DFT results

| crystal | space group | theory | ΔEf [eV per atom] |
|---|---|---|---|
| O₈Si₂Sr₃Zn | C2/c | r2SCAN | -3.0 |
| Na₃NbO₄ | C2/m | r2SCAN+rVV10 | -2.4 |
| PbGe4SiTe6 | P3m1 | r2SCAN+rVV10 | -0.1 |
| RbS₈Zr₄ | I4/m | r2SCAN+rVV10 | -1.8 |
| HMn₃Ni | P4̄m2 | r2SCAN | -0.1 |
| AgNO3·H2O | C2 | r2SCAN+rVV10 | -0.6 |
| Au₂Sr₃Te₂ | R3̄m | PBE | -1.3 |
| Cl₆RaSe | R3̄m | r2SCAN+rVV10 | -1.4 |
| FOSb | P2₁/c | r2SCAN+D4 | -1.9 |
| CdIn₂Zr | P4/mmm | PBEsol | -0.3 |
| K2NaP | Cmcm | HSE06 | -0.3 |
| Bi₂PbPo₂ | P3̄m1 | r2SCAN+rVV10 | -0.2 |
| ordered AgCd₀.₅Zn₀.₅ | Fm3̄m | r2SCAN | 0.0 |
| In₁₀Pb₃Te₃ | P4/mmm | r2SCAN+rVV10 | -0.1 |
| In4Sn | P3m1 | r2SCAN+rVV10 | 0.0 |
| BiK₃S₃ | P2₁3 | PBEsol | -1.0 |